First-principles data

| Crystal | Symmetry | Theory | Decomposition energy ΔE_d (compound minus competing phases) [meV/atom] |
|---|---|---|---|
| FeHF4 | Cc, No. 9 | r2SCAN+U | 49 |